GFN1-xTB (tight binding) gives ordered Si3.5Ge0.5C3 in #160 (at 2 GPa) an average volume per atom of 12.9 A^3/atom. DFT (r2SCAN) predicts that CaAsP in #33 has an average volume per atom of 28.8 A^3/atom. PET-OMat-S (machine-learned potential) gives Ag3Cu5 in P2/m (-1.5% biaxial strain in the (001) plane) an average volume per atom of 14.1 A^3/atom. SevenNet-0 (machine-learned potential) predicts that PtPdGeSi in #6 has an average volume per atom of 16.0 A^3/atom. DFT-PBEsol predicts that V2WGe2 in #127 has an average volume per atom of 14.1 A^3/atom. DFT (r2SCAN) predicts that ordered Si0.5Sn0.5 in #82 has an average volume per atom of 26.8 A^3/atom. DFT-PBEsol gives Ta6NiAs2 in #189 an average volume per atom of 16.1 A^3/atom. MN15 predicts that wurtzite MgSe in P63mc (-0.75% uniaxial strain along [11-20]) has an average volume per atom of 26.4 A^3/atom.